Task: estimate the r²SCAN with HSE06 band edges result for antisite silicon on the phosphorus sublattice in BaSi7P10 [P1, no. 1] (1a site, fractional coordinates 0.92, 0.64, 0.17, growth limit where the defect forms most readily) (remark: further charges may be stable).
Answer: E_f(q = +1, EF = E_VBM) 0.22 eV, E_f(q = 0, EF = E_VBM) 1.20 eV and E_f(q = -1, EF = E_VBM) 2.03 eV